We ran PBE0-D3(BJ)/SMD//B3LYP-D4 on the acid hydrolysis of the Si-N bond in the silicon oxynitride cluster model Si(OSiH3)2(NH2)-NHSiH3 by aqueous H3O⁺ (3 additional explicit water molecules, 1 M etchant, associative mechanism) (remark: this method missed its lab check) and found that its Gibbs energy of the fourth transition state relative to the separated reactants (Si-N breaks, 25 °C) is -10.8 kJ/mol and its Gibbs energy of the product complex relative to the separated reactants (25 °C) is -47.6 kJ/mol. When the aqueous cleavage of the Sb-O bond of Sb(OH)2-OSb(OH)2 (a cluster model of the native oxide of a III-V compound of Sb) by water (3 additional explicit water molecules, pure water, associative mechanism) is calculated with ωB97M-V/SMD//B3LYP-D4 (remark: this method missed its lab check; no saddle was found, so a constrained structure stands in for it), the Gibbs energy of the fourth transition state relative to the separated reactants (Sb-O breaks, 25 °C) is 25.6 kJ/mol. When the aqueous cleavage of the Si-O bond of Si(OH)F2-OSiH3 (a cluster model of SiO2) by HF2⁻ (6 further explicit waters, etchant at 1 mol/L, associative path) is calculated with ωB97M-V/SMD//B3LYP-D4 (remark: this method missed its lab check), the Gibbs energy of the fourth transition state relative to the separated reactants (Si-O breaks, 25 °C) is 4.6 kJ/mol and the Gibbs energy of the product complex relative to the separated reactants (25 °C) is -15.5 kJ/mol. We ran ωB97M-V/C-PCM//B3LYP-D4 on aq. HO2⁻ oxidation of SiF3-SnH3 (Si-Sn bond, cluster model for SiGeSn) (3 extra explicit H2O, [etchant] = 1 M, multistep oxidation pathway) (remark: this method missed its lab check; in ωB97M-V/SMD it lies below a neighboring minimum, so is no barrier from that side) and found that its Gibbs energy of the fourth transition state relative to the separated reactants (H transfer, 25 °C) is -69.5 kJ/mol.